Calculated properties

## amorphous gallium zinc oxide with an atomic Ga:Zn ratio of 1:5, O atom (bonded to 4 Zn at 1.91 to 2.08 Å), defect-free, melt-quenched sample 6
HSE06 on r2SCAN geometries results
remark: such values missed their lab check; a learned potential made the glass; the sign means little, as η is near 1
¹⁷O C_Q: 2.42 MHz

## amorphous Ga-Zn oxide (Ga:Zn = 1:2), O atom (bonded to 2 Ga and 1 Zn; 2.85 Å from the defect) at an O vacancy (charge +2; the missing O was bonded to 1 Ga and 2 Zn; nearest metals Zn at 2.3 Å, Zn at 2.6 Å, Ga at 2.9 Å, Zn at 3.1 Å and Zn at 3.1 Å)
LAK on r2SCAN geometries results
remark: such values missed their lab check; a learned potential made the glass
¹⁷O C_Q: 3.98 MHz

## amorphous In-Ga-Zn-O (In:Ga:Zn = 3:1:1), O atom (bonded to 1 In, 1 Ga and 1 Zn; 2.43 Å from the defect) at interstitial H (charge -1; as H on metal; nearest metals In at 1.8 Å, In at 2.0 Å, Ga at 3.2 Å, Zn at 3.3 Å and Ga at 3.5 Å)
r2SCAN results
remark: such values missed their lab check; a learned potential made the glass; usually not the lowest form at this charge
¹⁷O C_Q: 4.28 MHz
quadrupole asymmetry parameter η: 0.83

## amorphous gallium zinc oxide with an atomic Ga:Zn ratio of 1:1, O atom (bonded to 2 Ga and 1 Zn at 1.83 to 1.94 Å), defect-free, melt-quenched sample 4
HSE06 on r2SCAN geometries results
remark: such values missed their lab check; a learned potential made the glass
¹⁷O C_Q: 5.19 MHz

## amorphous indium gallium oxide with an atomic In:Ga ratio of 1:2, O atom (bonded to 2 In and 1 Ga at 1.83 to 2.12 Å), defect-free, melt-quenched sample 4
HSE06 on r2SCAN geometries results
remark: such values missed their lab check; a learned potential made the glass
¹⁷O C_Q: 6.06 MHz

## amorphous gallium zinc oxide with an atomic Ga:Zn ratio of 2:1, O atom (bonded to 1 Ga and 2 Zn; 1.79 Å from the defect) at an O vacancy holding two H (charge +2; as one H on metal and a hydroxyl; the missing O was bonded to 2 Ga and 2 Zn; nearest metals Ga at 1.9 Å, Zn at 1.9 Å, Ga at 2.4 Å, Zn at 2.5 Å and Zn at 3.3 Å)
HSE06 on r2SCAN geometries results
remark: such values missed their lab check; a learned potential made the glass
¹⁷O C_Q: 4.10 MHz

## amorphous indium gallium oxide with an atomic In:Ga ratio of 1:5, O atom (bonded to 3 Ga; 2.52 Å from the defect) at interstitial H (charge +1; as a hydroxyl; nearest metals Ga at 2.3 Å, In at 2.4 Å, Ga at 2.5 Å, In at 2.7 Å and Ga at 2.8 Å)
LAK on r2SCAN geometries results
remark: such values missed their lab check; a learned potential made the glass
¹⁷O C_Q: 4.26 MHz

## amorphous In-Ga-Zn oxide (In:Ga:Zn = 4:1:1), O atom (bonded to 2 In and 1 Ga; 3.33 Å from the defect) at interstitial H (charge -1; as H on metal; nearest metals Zn at 1.6 Å, In at 1.9 Å, Ga at 2.8 Å, In at 2.9 Å and Ga at 3.0 Å)
r2SCAN results
remark: such values missed their lab check; a learned potential made the glass; usually not the lowest form at this charge; includes a lasting rearrangement of the glass
¹⁷O C_Q: 2.31 MHz
quadrupole asymmetry parameter η: 0.74

## amorphous In-Ga-Zn-O (In:Ga:Zn = 5:1:3), O atom (bonded to 3 In and 1 Zn; to 2 In and 1 Zn without the defect; 3.93 Å from the defect) at interstitial H (charge +1; as a hydroxyl; nearest metals Ga at 2.3 Å, In at 2.5 Å, Ga at 2.8 Å, In at 2.9 Å and Zn at 3.0 Å)
r2SCAN results
remark: such values missed their lab check; a learned potential made the glass; includes a lasting rearrangement of the glass
¹⁷O C_Q: -2.50 MHz
quadrupole asymmetry parameter η: 0.59

## amorphous In-Ga-Zn-O (In:Ga:Zn = 2:1:1), O atom (bonded to 3 In; 3.44 Å from the defect) at an O vacancy (charge +2; the missing O was bonded to 2 In and 1 Ga; nearest metals In at 2.0 Å, In at 2.3 Å, Ga at 2.5 Å, In at 3.1 Å and In at 3.4 Å)
r2SCAN results
remark: such values missed their lab check; a learned potential made the glass; includes a lasting rearrangement of the glass
¹⁷O C_Q: 4.70 MHz
quadrupole asymmetry parameter η: 0.50

## amorphous form of InGaZnO$_{4}$, O atom (bonded to 2 In and 1 Zn; to 3 In and 1 Zn without the defect; 3.85 Å from the defect) at an O vacancy with one H 4.0 Å away (charge -1; as H on metal; the missing O was bonded to 1 In, 1 Ga and 1 Zn; the metals nearest to the vacant site are Ga at 1.4 Å, In at 1.7 Å, Zn at 2.2 Å, Zn at 3.3 Å and In at 3.5 Å)
LAK on r2SCAN geometries results
remark: such values missed their lab check; a learned potential made the glass; metals trap two of the electrons, and in HSE06 such forms are almost never as stable as charge +1
¹⁷O C_Q: 3.84 MHz

## amorphous indium zinc oxide with an atomic In:Zn ratio of 1:3, O atom (bonded to 1 In and 3 Zn; to 1 In and 4 Zn without the defect; 3.40 Å from the defect) at an O vacancy with one H 3.7 Å away (charge -1; as H on metal; the missing O was bonded to 4 Zn; the metals nearest to the vacant site are Zn at 1.3 Å, Zn at 1.7 Å, Zn at 1.7 Å, Zn at 2.8 Å and In at 3.3 Å)
HSE06 on r2SCAN geometries results
remark: such values missed their lab check; a learned potential made the glass; it may ionize in a larger cell; metals trap two of the electrons, and in HSE06 such forms are almost never as stable as charge +1; includes a lasting rearrangement of the glass
¹⁷O C_Q: 5.50 MHz

## amorphous indium zinc oxide with an atomic In:Zn ratio of 5:1, O atom (bonded to 3 In and 1 Zn; 2.52 Å from the defect) at interstitial H (charge -1; as H on metal; nearest metals In at 1.8 Å, In at 1.9 Å, In at 2.1 Å, Zn at 3.1 Å and In at 3.4 Å)
HSE06 on r2SCAN geometries results
remark: such values missed their lab check; a learned potential made the glass; the structure isn't a minimum in HSE06; usually not the lowest form at this charge
¹⁷O C_Q: 1.77 MHz

## amorphous In-Zn oxide (In:Zn = 1:1), O atom (bonded to 2 In and 2 Zn; 3.85 Å from the defect) at an O vacancy (charge +2; the missing O was bonded to 2 In and 2 Zn; nearest metals Zn at 2.4 Å, In at 2.5 Å, Zn at 2.7 Å, In at 2.8 Å and Zn at 2.9 Å)
r2SCAN results
remark: such values missed their lab check; a learned potential made the glass
¹⁷O C_Q: -1.95 MHz
quadrupole asymmetry parameter η: 0.53

## amorphous In-Ga-Zn oxide (In:Ga:Zn = 1:3:2), O atom (bonded to 1 In, 1 Ga and 1 Zn at 1.86 to 2.08 Å), defect-free, quenched sample 6
HSE06 on r2SCAN geometries results
remark: such values missed their lab check; a learned potential made the glass
¹⁷O C_Q: 6.83 MHz

## amorphous indium zinc oxide with an atomic In:Zn ratio of 2:1, O atom (bonded to 3 In and 1 Zn at 2.09 to 2.38 Å), defect-free, melt-quenched sample 7
HSE06 on r2SCAN geometries results
remark: such values missed their lab check; a learned potential made the glass
¹⁷O C_Q: 4.06 MHz